Crystal, System, Method, Remark, Result
clean Cu(111), "(2,4-dimethylpentadienyl)(ethylcyclopentadienyl)ruthenium adsorbed on a full inhibitor layer of butanethiol (bound by BuSH → C4H9S* + ½ H2; 6.1 per nm²), less one molecule per cell,, 1.48 nm² cell", transition-state theory on r²SCAN+rVV10, not checked against measurements; with estimated vibrations, log10 of the molecular desorption rate constant in s⁻¹ at 150 °C 12.6
"methylated amorphous SiO2 as a model for SiOCH, with 2.8 Si–CH3 nm⁻² and 1.4 OH nm⁻²", "reaction O-[C3H9Si]* + Al(iBu)3 → O-Al(iBu)2* + [C3H9Si]iBu (Al(iBu)3 = triisobutylaluminium) at a full inhibitor layer of (dimethylamino)trimethylsilane (bound by SiMe3(NMe2) + H* → SiC3H9* + C2H7N; 0.7 per nm²), 1.45 nm² cell", r²SCAN+rVV10, one patch of a glass that a learned potential made; the slab may have a lower form, reacting Si-C distance at the transition state 2.56 angstrom; reacting Al-O distance at the transition state 1.93 angstrom; reacting Si-O distance at the transition state 1.94 angstrom; reacting Al-C distance at the transition state 2.07 angstrom
OH-terminated amorphous HfO2 (6.7 OH nm⁻²), "reaction O-H* + HfCpCl3 → O-HfCl3* + CpH (HfCpCl3 = trichloro(cyclopentadienyl)hafnium) at a full inhibitor layer of acetylacetone (enol) (bound by Hacac + OH* → C5H7O2* + H2O; 3.3 per nm²), 1.19 nm² cell, gas at 10 Pa", transition-state theory on ωB97M-V//r²SCAN+rVV10, "not checked against measurements; a surface atom is drawn up, over an unknown barrier; an unconfirmed saddle; one patch of a glass that a learned potential made; with estimated vibrations", log10 of the forward rate constant from the adsorbed state (s⁻¹) at 250 °C -9.8
(2×1)-O/Mo(110) with 1/2 ML of O at 3-fold sites, "reaction [C2H6N]* + Ru(EtCp)2 → EtCp* + [C2H6N]Ru(EtCp) (Ru(EtCp)2 = bis(ethylcyclopentadienyl)ruthenium) at a full inhibitor layer of (dimethylamino)trimethylsilane (bound by SiMe3(NMe2) → SiC3H9* + C2H6N*; 1.1 per nm²), 1.82 nm² cell", optB88-vdW//r²SCAN+rVV10, "not checked against measurements; a structure isn't fully relaxed; from a constrained structure, not a true saddle; the products lie above the transition state", ETS relative to the separated reactants 2.01 eV
clean W(110), "(tert-butyl)(dimethylamino)dimethylsilane adsorbed, 1.13 nm² cell, gas at 10 Pa", transition-state theory on r²SCAN+rVV10, -, "log10 of the fractional coverage of physisorbed or chemisorbed intact molecules in equilibrium with the gas at 250 °C, not counting reactions -4.1"
clean Ru(0001), "reaction [C6H17N2Si]* + HfCp2Me2 → Me* + [C6H17N2Si]Hf(C5H5)2Me* (HfCp2Me2 = bis(cyclopentadienyl)dimethylhafnium) at a full inhibitor layer of bis(dimethylamino)dimethylsilane (bound by SiMe2(NMe2)2 → SiC6H17N2* + ½ H2; 1.9 per nm²), less one molecule per cell,, 1.57 nm² cell, gas at 10 Pa", transition-state theory on rev-vdW-DF2//r²SCAN+rVV10, "not checked against measurements; from a constrained structure, not a true saddle; with estimated vibrations", log10 of the forward rate constant from the adsorbed state (s⁻¹) at 250 °C -5.4
pristine TiN(100), "Mo(CO)6 adsorbed on a full inhibitor layer of acetic acid (bound by AcOH → C2H3O2* + ½ H2; 5.6 per nm²), 1.78 nm² cell", transition-state theory on optB88-vdW//r²SCAN+rVV10, not checked against measurements; with estimated vibrations, Arrhenius desorption activation energy of the intact molecule at 250 °C 0.50 eV; log10 of the molecular desorption rate constant in s⁻¹ at 150 °C 10.4; log10 of the molecular desorption rate constant in s⁻¹ at 250 °C 11.6; log10 of the molecular desorption rate constant in s⁻¹ at 350 °C 12.3
OH-terminated amorphous TiO2 (4.1 OH nm⁻²), "reaction O-H* + TiCl4 → O-TiCl3* + HCl at a full inhibitor layer of acetylacetone (enol) (bound by Hacac + OH* → C5H7O2* + H2O; 2.0 per nm²), less one molecule per cell,, 1.46 nm² cell, gas at 10 Pa", transition-state theory on rev-vdW-DF2//r²SCAN+rVV10, not checked against measurements; one patch of a glass that a learned potential made; with estimated vibrations, "Arrhenius Ea of the reaction from the adsorbed state at 250 °C 0.45 eV; log10 of the forward rate constant from the adsorbed state (s⁻¹) at 250 °C 8.7; lg(k_rev/s⁻¹), T = 250 °C 8.9; Arrhenius-form activation energy for release of the gaseous product from the surface at 250 °C 0.26 eV; log10 of the rate coefficient for desorption of the gaseous product in s⁻¹ at 250 °C 12.7; log10 of the reactive sticking probability at 250 °C -2.1"